{"formula": "Sr₂MgBi₂ (110) surface", "sg": "Cmc2₁", "case": "18.8 Å thick film", "xc": "r²SCAN+D3(BJ)-ATM", "surface energy [J/m2]": 0.87}
{"formula": "NbMnCoGa (110) surface", "sg": "F-43m", "case": "6.2 Å thick film", "xc": "PBEsol", "magnetic moment [μB/atom]": 0.55}
{"formula": "LiYF4", "sg": "I41/a", "case": "(001) surface, 5.3 Å film", "xc": "SevenNet-l3i5+D3(BJ) (machine-learned potential)", "surface energy [J/m2]": 0.80}
{"formula": "CdGaAsS", "sg": "R3m", "case": "(11-20) surface, 8.1 Å film", "xc": "LDA", "ionization potential [eV]": 5.72}
{"formula": "Sr₃NiAl₃Ge₂", "sg": "P31m", "xc": "HISS", "density of states within about 0.4 eV of the Fermi level [states/eV per atom]": 0.341}
{"formula": "delta-Al₃Ni₂ (11-20) surface", "case": "6.0 Å thick film", "xc": "HSE06", "calculated band gap [eV]": 0.00}
{"formula": "MnAuAg", "sg": "I4mm", "case": "(110) surface, 9.4 Å film", "xc": "r²SCAN+rVV10", "work function [eV]": 4.53}
{"formula": "Ba₄N₂HBr (11-20) surface", "sg": "R-3m", "case": "6.0 Å thick film", "xc": "LDA", "remark": "doubtful: it includes the strain energy of another functional's geometry", "surface energy [J/m2]": 0.86}
{"formula": "ordered HfSb₀.₅As₀.₂₅P₀.₂₅ (11-20) surface", "sg": "P-3m1", "case": "9.5 Å thick film", "xc": "HISS", "remark": "doubtful: it includes the strain energy of another functional's geometry", "surface energy [J/m2]": 1.60}
{"formula": "ordered Mg₀.₇₅Cd₀.₂₅Te", "sg": "P-4m2", "case": "substitutional Sb impurity at the Te site (Sb_Te) (next to 2 Cd and 2 Mg), 1/16 substitution", "xc": "r²SCAN+D3(BJ)", "remark": "doubtful", "net spin moment of the cell [μB]": 0.333, "largest spin moment on one atom [μB]": 0.108}
{"formula": "Pb2SeTe", "sg": "Pmmn", "case": "(100) surface, 4.4 Å film", "xc": "HSE06", "surface energy [J/m2]": 0.17}
{"formula": "Ag5ZnSb", "sg": "P4/mmm", "xc": "PET-OMat-S (machine-learned potential)", "elastic constant C44 [GPa]": 30.80, "Poisson's ratio (Hill average)": 0.368}
{"formula": "chalcopyrite AgInS₂", "case": "substitutional vanadium impurity at the In site, 1/10 substitution", "experiment": "undoped AgInS2 (chalcopyrite, I-42d): band gap = 1.9 eV (298 K, low-temperature form)", "xc": "DD-RSH-CAM", "calculated widest gap near the Fermi level [eV]": 2.107, "calculated gap between filled and empty levels [eV]": 2.107, "net spin moment of the cell [μB]": 2, "largest spin moment on one atom [μB]": 1.838}
{"formula": "Pb₇F₁₂Br₂", "sg": "P-6", "case": "substitutional Sn impurity at the Pb site (Sn_Pb) (4-fold site), 1/14 substitution", "xc": "DSH+SOC", "calculated widest gap near the Fermi level [eV]": 5.220, "calculated gap between filled and empty levels [eV]": 5.220}
{"formula": "HfTi₃N", "sg": "Pmn2₁", "case": "neutral native Hf interstitial (Hfᵢ), supercell of 30 atoms", "xc": "r²SCAN", "largest shift of a host atom [Å]": 2.994}
{"formula": "Rb2TeCl2Br4", "sg": "I4/m", "case": "(101) surface, 12.2 Å film", "xc": "rev-vdW-DF2", "ionization potential [eV]": 6.33}
{"formula": "AuSb", "sg": "Fm-3m", "case": "(110) surface, 4.0 Å film", "xc": "PBEsol", "surface energy [J/m2]": 0.79}
{"formula": "CsCuAs (010) surface", "sg": "C2/m", "case": "6.2 Å thick film", "xc": "LDA", "density of states within about 0.2 eV of the Fermi level [states/eV per atom]": 0.732}
{"formula": "SbSeO", "case": "substitutional S impurity at the Sb site (S_Sb) in a sheet, 1/10 substitution", "xc": "HSE06", "remark": "doubtful: the cell isn't fully relaxed", "ionization potential [eV]": 5.89}
{"formula": "HfZr₂Zn₃ (110) surface", "sg": "P4/mmm", "case": "9.3 Å thick film", "xc": "SOGGA", "calculated band gap [eV]": 0.00}
{"formula": "Ti5MoMn6", "sg": "Immm", "xc": "PET-OMat-S (machine-learned potential)", "formation energy [eV/atom]": -0.29}
{"formula": "LaPt₃Sn", "sg": "P2", "case": "substitutional Al impurity at the Sn site (Al_Sn), 1/6 substitution", "xc": "r²SCAN", "lattice constant a [Å]": 4.177, "lattice constant b [Å]": 6.056, "lattice constant c [Å]": 4.181, "mean distance from the doped site to its 5 nearest neighbours [Å]": 2.496, "change in volume per atom [%]": -1.370}
{"formula": "In2PSb", "sg": "P21/m", "case": "(010) surface, 11.0 Å film", "xc": "PBEsol", "density of states within about 0.2 eV of the Fermi level [states/eV per atom]": 0.404}
{"formula": "NiAgCu₆", "sg": "Pm", "case": "neutral B at an interstitial site (Bᵢ), supercell of 32 atoms", "xc": "HSE06", "density of states within about 0.4 eV of the Fermi level [states/eV per atom]": 0.251}